According to PBEsol ΔSCF on r²SCAN geometries, Al on Zr's site next to a vacancy of O in monoclinic ZrO2 (P21/c) (charge +1, on the O site with 3 Zr at 2.05 to 2.16 Å, atom: Al with 5 O at 1.82 to 2.02 Å, part of the defect) (remark: such values missed their lab check, which had only other elements) has an Al 2p BE shift referenced to the aluminum-on-zirconium defect with charge -1 of 0.33 eV.

According to HSE06 ΔSCF on r²SCAN+rVV10 geometries, an O atom (in C3H9O3Si; bonded to O and Si; accepting an H bond from O) of the adsorbed product of the step O-SiMe3* + O3 → O-SiMe2(OOOMe)* (earlier: SiMe3(NMe2) binds at O-H and loses NMe2 as HNMe2) on hydroxylated α-cristobalite SiO2(101) (single silanols, 4.9 OH/nm²) (adsorbed at an areal density of 0.61/nm²) (remark: its lab check passed, but had no case like this; the product may have lower forms; less sure, as electrons probably drifted into a level that the hole pulls down) has an O 1s binding energy (referenced to the vacuum level of the adsorbate-free surface, calibrated to one measured line) of 539.13 eV and a binding energy offset of the oxygen 1s photoemission peak from the substrate's own peak of 1.17 eV.

At the scalar-relativistic LDA level, the Cr–Ir pair (neutral atoms, isolated) (lowest-energy electronic solution found, vs. two non-interacting atoms) (remark: not checked against measurements) shows an interaction potential at an internuclear distance of 0.7 Å of 695.0 eV, an interaction potential at an internuclear distance of 0.8 Å of 390.5 eV and an interaction potential at an internuclear distance of 0.9 Å of 225.2 eV.

According to DFT (r2SCAN), an O atom (bonded to 1 In, 1 Ga and 1 Zn; 2.64 Å from the defect) at an O vacancy (charge 0; the missing O was bonded to 2 In, 1 Ga and 1 Zn; nearest metals Ga at 2.0 Å, Zn at 2.5 Å, In at 2.6 Å, In at 2.9 Å and Zn at 3.3 Å) in low-density amorphous InGaZnO4 (4.75 g/cm³) (remark: not checked against measurements; a learned potential made the glass; with the core hole its sign may differ) has an initial-state O 1s core-level binding energy shift relative to the O average in the defect-free film of 0.04 eV and an initial-state chemical shift of the O 1s XPS binding energy from the same atom's defect-free value of 0.06 eV.

According to harmonic transition-state theory on rev-vdW-DF2, decomposition of surface-bound Co(PF2) to Co* and PF2* on Al/Co-terminated CoAl (110) (remark: this method missed its lab check on barriers; the program warned about an electronic state) has a log10 of the reverse rate constant in s⁻¹ at 300 °C, per site at unit coverages of 6.2.

According to DFT (r2SCAN), an O atom (bonded to 2 Ga and 1 Zn; 2.73 Å from the defect) (the lower in shift of 2 such) at an O vacancy holding two H (charge 0; as two H on metals; the missing O was bonded to 2 Ga and 2 Zn; nearest metals Ga at 1.9 Å, Zn at 2.3 Å, Zn at 2.7 Å, Zn at 3.0 Å and Ga at 3.0 Å) in amorphous Ga-Zn mixed oxide with a molar Ga-to-Zn ratio of 1:1 (remark: not checked against measurements; a learned potential made the glass; with the core hole its sign may differ) has an initial-state O 1s core-level binding energy shift relative to the O average in the defect-free film of -0.14 eV and an initial-state chemical shift of the O 1s XPS binding energy from the same atom's defect-free value of 0.03 eV.

According to r²SCAN+rVV10, monoclinic (P21/c) HfO2 with Mg on 3.12% of the cation sites and compensating vacancies on 1.56% of the O sites (clamped to the polar phase's (111) plane at +1% biaxial strain, in its own lowest orientation, one quasi-random Hf31MgO63 cell) has an ECN(Mg) of 5.7, an average first-shell bond length of Mg of 2.098 Å, an ECN(Hf) of 6.6, an average first-shell bond length of Hf of 2.116 Å, an ECN(O) of 3.4 and an average first-shell bond length of O of 2.113 Å.

At the optB88-vdW//r²SCAN+rVV10 level, the reaction Ru(cymene)(chd) → C16H21Ru* + H* (by C-H scission; Ru(cymene)(chd) = (1,3-cyclohexadiene)(p-cymene)ruthenium) on pristine Ru(0001) (A = 1.01 nm² per cell) (remark: r2SCAN+rVV10 missed its lab check on barriers; a higher saddle may lie on the way; crowded by its periodic images; the adsorbed molecule has a nearly broken bond) shows an activation barrier relative to the adsorbed state of 1.00 eV.

According to HISS, Au_i in diamond cubic silicon (μ_tot(q = +1) = 0 μB, μ_tot(q = 0) = 1 μB) (remark: one charge is never the lowest (negative U); other motions may carry the capture; one vibration describes it poorly; from an extrapolated curve; such barriers missed their lab check, and real ones can be far lower) has an Eb (Marcus), hole capture, q = 0 of 1.86 eV.

According to r²SCAN+rVV10, NMe3 adsorbed on Ir(111), with a quarter layer of O in fcc hollows (2×2) (molecularly adsorbed at 0.98 per nm²) (remark: not checked against measurements) has an E_slab+ads − E_slab − E_ads,free of -1.66 eV.

According to r²SCAN+rVV10//rev-vdW-DF2, SiHI3/C49-TiSi2(021) (Si-terminated, a < c < b) (remark: the same calculation in rev-vdW-DF2 missed its lab check on binding energies) has a harmonic Gibbs free energy of adsorption at 10 Pa and 200 °C of 0.77 eV, a harmonic Gibbs free energy of adsorption at 10 Pa and 300 °C of 1.03 eV and a harmonic Gibbs free energy of adsorption at 10 Pa and 400 °C of 1.29 eV.

According to ωB97X-D3(BJ), gaseous Al(CF3)2⁺ (singlet, rearranged, cation of: bis(trifluoromethyl)aluminium) has a minimum interatomic separation between Al and C of 2.127 Å.

According to rev-vdW-DF2, face-centered cubic rhodium metal has a shortest Rh-Rh interatomic distance of 2.695 Å.

At the DFT (r2SCAN) level, interstitial H in zinc-blende AlAs (F-43m) (charge -1, atom: As with 4 Al at 2.41 to 2.44 Å, 2.8 Å from the defect) shows a ground-state partial charge on arsenic from Bader analysis of -1.99 e and a change in As Bader charge relative to the perfect crystal of 0.00 e.

At the r²SCAN+rVV10 level, gadolinium-doped wurtzite GaN (8.33% of cation sites) (cell and ions relaxed to zero stress, single Ga44Gd4N48 SQS cell) (remark: the same calculation in HSE06 missed its lab check; 4f levels left out) shows a computed band gap (counting any defect levels) of 2.29 eV.

According to optB88-vdW//r²SCAN+rVV10, the reaction HfCl4 → HfCl3* + Cl* at a full inhibitor layer of trichloro(propyl)silane (bound by Si(nPr)Cl3 → SiC3H7* + 3 Cl*; 1.3 per nm²) on pristine W(110) (A = 1.48 nm² per cell) (remark: not checked against measurements; from a constrained structure, not a true saddle; the inhibitors move aside, over an unknown barrier) has a transition-state energy relative to the separated reactants of -1.41 eV and a shift of the transition-state energy by the inhibitor, inhibited less uninhibited surface, each at its best site of 1.03 eV.